Q: What does r2SCAN (on a learned potential's structures, which DFT didn't relax again where its forces were small, with any size correction from that potential's own relaxations) give for two-layer pseudowollastonite (CaSiO3)?
A: The diffusion barrier of interstitial copper along the most favourable path is 0.737 eV.

Q: What does r2SCAN (on a learned potential's structures, which DFT didn't relax again where its forces were small, with any size correction from that potential's own relaxations) give for MoV3O6 in R3?
A: The diffusion barrier of interstitial copper along the most favourable path is 2.404 eV.